Compound	Symmetry	Functional	Elastic stiffness constant C11 [GPa]	Elastic stiffness constant C12 [GPa]	Elastic stiffness constant C13 [GPa]	Elastic stiffness constant C22 [GPa]	Elastic stiffness constant C23 [GPa]	Elastic stiffness constant C33 [GPa]
FeIr2	C2/m	r²SCAN	489	206	149	421	219	469